We ran transition-state theory on rev-vdW-DF2//r2SCAN+rVV10 on the reaction iPrOH → OiPr* + H* (by O-H scission; iPrOH = isopropanol) on W(110) (clean surface) (1.13 nm² surface unit cell, gas-phase pressure of 10 Pa) (remark: this method missed its lab check on sticking probabilities) and found that its Arrhenius activation energy E_a with the adsorbed state as initial state, T = 250 °C is 0.13 eV, its lg(k/s⁻¹) for the reaction starting from the adsorbed state, 250 °C is 11.1, its common logarithm of the rate coefficient for the reverse process (per second) at 250 °C is -3.5 and its log10 of the fraction of impinging molecules that react at 250 °C is 0.0.

We ran rev-vdW-DF2 on the band of the torsion of NH2 bonded to Al (mixed with the wag of NH2 bonded to Al; the higher in wavenumber of 2 such; one mode per cell) on AlN(0001) with a full mixed monolayer on the first-layer Al atoms (75% NH₂, 25% NH₃) (lateral cell size 1.0 nm²) (remark: not checked against measurements; the slab has an unscreened polarization field) and found that its IR intensity per cell with the field normal to the surface is 0.0 km/mol.

As measured, Mo (Im-3m) has a work function of 4.6 eV (approximate value). We ran PBEsol on the (311) surface of Mo (Im-3m) (unreconstructed, vicinal to (211)) (remark: not checked against measurements) and found that its electron work function is 3.99 eV.

When an ordered monolayer of the thiol C10H5F17S (R-SH → RS* + ½ H2, R = 1H,1H,2H,2H-perfluorodecyl) on bare TiN(100) (3.2 molecules per nm², 2 per cell) is calculated with optB88-vdW on rev-vdW-DF2 geometries (remark: not checked against measurements), the reaction energy per molecule relative to the uncoated surface and gas-phase molecules (negative = favorable) is -2.47 eV.